| formula | system | method | remark | quadrupole coupling C_Q of ⁷¹Ga [MHz] | field-gradient asymmetry η |
|---|---|---|---|---|---|
| amorphous 3:2:1 indium-gallium-zinc oxide | Ga atom (bonded to 4 O; 3.16 Å from the defect) at an O vacancy holding two H (charge 0; as two H on metals; the missing O was bonded to 1 In and 2 Ga; nearest metals Ga at 2.1 Å, In at 2.1 Å, Ga at 2.4 Å, Ga at 3.2 Å and In at 3.7 Å) | r2SCAN | such values missed their lab check; a learned potential made the glass | 22.1 | 0.36 |